DFT results

Crystal; System; Theory; Remark; Adsorption energy (negative if bound) [eV]
SiMe3Cl adsorbed on a free monolayer of MoS2; non-dissociative adsorption, θ = 0.72 nm⁻²; HSE06-D3//r2SCAN+rVV10; not checked against measurements; -0.57